First-principles data

crystal & space group & case & method & total spin magnetic moment of the cell [μ_B] & max. atomic spin moment m_s [μ_B] \\
\hline
LiRaFeF6 & P312, No. 149 & neutral copper at an interstitial site (Cu_i), 27 atoms/cell & GGA-PBEsol & 14 & 3.837 \\